Simulation summary

formula & symmetry & functional & resistivity times mean free path along worst axis [×10⁻¹⁶ Ω m²] \\
\hline
Pt8Zn2As & P4/mmm & r²SCAN & 12.1 \\